Calculated properties

| Compound | Case | Method | Dipole moment μ [D] |
|---|---|---|---|
| gaseous Mn(OAc) | name: (acetato)manganese | ωB97M-V without VV10//ωB97X-D3(BJ) | 0.80 |